Simulation summary

When Si_As in alpha-quartz-type gallium(III) arsenate is calculated with r2SCAN with HSE06 band edges (remark: further charges may be stable), the (0/−) charge transition level above the VBM is 2.52 eV and the (0/−) charge transition level below the CBM is 2.88 eV.
We ran r2SCAN+rVV10 with HSE06 band edges on S_Te in BiInTeS₂ (space group P2₁/m, no. 11) (remark: further charges may be stable) and found that its (2+/0) charge transition level above the VBM is 0.39 eV and its (2+/0) charge transition level below the CBM is 1.22 eV.
We ran DFT-HSE06 on the (Zn_Ga–Mg_Ga) defect complex in wurtzite gallium mononitride and found that its (0/−) charge transition level above the VBM is 0.21 eV, its (0/−) charge transition level below the CBM is 2.99 eV, its (−/2−) charge transition level above the VBM is 1.02 eV and its (−/2−) charge transition level below the CBM is 2.18 eV.
We ran DFT-HSE06 on Cr on Li's site in Li3BS3 (space group Pnma) (site 8d at 0.17 0.51 0.6) (remark: further charges may be stable) and found that its (2+/+) charge transition level above the VBM is 0.48 eV, its (2+/+) charge transition level below the CBM is 3.65 eV, its (+/0) charge transition level above the VBM is 2.29 eV, its (+/0) charge transition level below the CBM is 1.84 eV, its (0/−) charge transition level above the VBM is 3.88 eV and its (0/−) charge transition level below the CBM is 0.25 eV.
We ran r2SCAN+rVV10 with HSE06 band edges on Mn_Mg in LiMg₂InSe₄ (space group Pmn2₁, no. 31) and found that its (+/0) charge transition level above the VBM is 0.35 eV and its (+/0) charge transition level below the CBM is 2.76 eV.
We ran DD-RSH-CAM on Fe_Zn in wurtz-kesterite Ag₂ZnSiS₄ and found that its (+/0) charge transition level above the VBM is 0.65 eV and its (+/0) charge transition level below the CBM is 2.89 eV.
When the (Zn_Al–C_N) defect complex in wurtzite aluminium nitride is calculated with DFT-HSE06 (remark: C_N–Zn_Al(+3) has rearranged away from the named sites), the (3+/0) charge transition level above the VBM is 1.07 eV and the (3+/0) charge transition level below the CBM is 4.53 eV.
We ran DFT-HSE06 on Cl on O's site in LiCuO (space group I4/mmm) and found that its (+/0) charge transition level above the VBM is 1.11 eV, its (+/0) charge transition level below the CBM is 1.18 eV, its (0/−) charge transition level above the VBM is 1.80 eV and its (0/−) charge transition level below the CBM is 0.49 eV.
We ran r2SCAN+rVV10 with HSE06 band edges on Li_Zn in zinc(II) bromide (space group I4₁/acd, no. 142) (remark: further charges may be stable) and found that its (0/−) charge transition level above the VBM is 0.82 eV and its (0/−) charge transition level below the CBM is 3.69 eV.
We ran DFT-HSE06 on V_Ge in magnesium germanium nitride (space group I4̄2d, no. 122) and found that its (+/0) charge transition level above the VBM is 2.38 eV, its (+/0) charge transition level below the CBM is 1.58 eV, its (0/−) charge transition level above the VBM is 2.67 eV, its (0/−) charge transition level below the CBM is 1.29 eV, its (3−/4−) charge transition level above the VBM is 3.67 eV and its (3−/4−) charge transition level below the CBM is 0.29 eV.
When F on O's site next to La on Hf's site in HfSiO4 (space group I41/amd) is calculated with DFT-HSE06 (remark: the host may rearrange around F_O–La_Hf(-2)), the (0/2−) charge transition level above the VBM is 5.82 eV and the (0/2−) charge transition level below the CBM is 1.42 eV.
When V_Br in BiCdS₂Br (space group C2/m, no. 12) is calculated with DFT-HSE06 (remark: further charges may be stable), the (+/−) charge transition level above the VBM is 2.25 eV and the (+/−) charge transition level below the CBM is 0.33 eV.
We ran r2SCAN with HSE06 band edges on interstitial H in RuAsSe (space group P21) and found that its (+/0) charge transition level above the VBM is 1.64 eV and its (+/0) charge transition level below the CBM is 0.05 eV.
We ran r2SCAN with HSE06 band edges on F on Te's site in Ag2Al2TeS3 (space group C2) and found that its (+/−) charge transition level above the VBM is 1.90 eV and its (+/−) charge transition level below the CBM is 0.70 eV.
When Pbᵢ in β-lead(II) tellurite is calculated with DD-RSH-CAM, the (4+/2+) charge transition level above the VBM is 1.60 eV, the (4+/2+) charge transition level below the CBM is 2.99 eV, the (2+/0) charge transition level above the VBM is 3.40 eV, the (2+/0) charge transition level below the CBM is 1.19 eV, the (0/−) charge transition level above the VBM is 3.96 eV and the (0/−) charge transition level below the CBM is 0.63 eV.
We ran r2SCAN with HSE06 band edges on Cl_S in chalcopyrite silver thioaluminate and found that its (+/0) charge transition level above the VBM is 2.99 eV, its (+/0) charge transition level below the CBM is 0.16 eV, its (0/−) charge transition level above the VBM is 3.02 eV and its (0/−) charge transition level below the CBM is 0.13 eV.
When As_Si in bismuth metasilicate (space group Cmc2₁, no. 36) is calculated with DFT-HSE06, the (+/−) charge transition level above the VBM is 2.54 eV and the (+/−) charge transition level below the CBM is 1.48 eV.
We ran DD-RSH-CAM on V_F in rutile-type zinc(II) fluoride and found that its (+/−) charge transition level above the VBM is 8.14 eV and its (+/−) charge transition level below the CBM is 2.13 eV.
We ran DFT-HSE06 on Zr_Ag in Ag₂Zr(SeO₃)₂F₂ (space group Cmce, no. 64) (site 8d at 0.22 0 0) (remark: further charges may be stable) and found that its (3+/+) charge transition level above the VBM is 1.45 eV and its (3+/+) charge transition level below the CBM is 2.30 eV.
We ran DD-RSH-CAM on V_S in Ag₂CdSiSe₂S₂ (space group C2, no. 5) and found that its (2+/0) charge transition level above the VBM is 0.74 eV, its (2+/0) charge transition level below the CBM is 1.42 eV, its (0/−) charge transition level above the VBM is 1.88 eV and its (0/−) charge transition level below the CBM is 0.27 eV.
When In_Cd in Cu₂CdSiSe₃S (space group Cm, no. 8) is calculated with r2SCAN with HSE06 band edges, the (+/0) charge transition level above the VBM is 1.46 eV, the (+/0) charge transition level below the CBM is 0.21 eV, the (0/−) charge transition level above the VBM is 1.55 eV and the (0/−) charge transition level below the CBM is 0.13 eV.
We ran DD-RSH-CAM on Hᵢ in Zn₃BeTe₄ (space group P4̄3m, no. 215) and found that its (+/−) charge transition level above the VBM is 1.06 eV and its (+/−) charge transition level below the CBM is 2.10 eV.
We ran r2SCAN with HSE06 band edges on V_Zn in Zn₄SeS₃ (space group P4̄3m, no. 215) (remark: further charges may be stable) and found that its (−/2−) charge transition level above the VBM is 1.21 eV and its (−/2−) charge transition level below the CBM is 1.82 eV.
We ran r2SCAN with HSE06 band edges on Te_Zn in Zn₈TeSe₇ (space group F4̄3m, no. 216) (site 16e at 0.62 0.62 0.62) (remark: further charges may be stable) and found that its (2+/+) charge transition level above the VBM is 0.21 eV, its (2+/+) charge transition level below the CBM is 1.91 eV, its (+/0) charge transition level above the VBM is 0.65 eV, its (+/0) charge transition level below the CBM is 1.47 eV, its (0/−) charge transition level above the VBM is 1.79 eV and its (0/−) charge transition level below the CBM is 0.33 eV.